Calculated properties

HSE run on hexagonal BN, pair made of an Al dopant on a B site and a vacant N site, at the measured lattice, charge 0, spin 1/2, about C2 symmetry, nucleus: B with 3 N at 1.44 Å, 2.47 Å from the atom with the most spin, mean of 2 alike (remark: in a test radical the isotropic part was over 25% off the all-electron value) finished: isotropic ¹¹B hyperfine coupling constant = 14.2 MHz, ¹¹B anisotropic hyperfine constant b (A∥ = a + 2b) = 1.72 MHz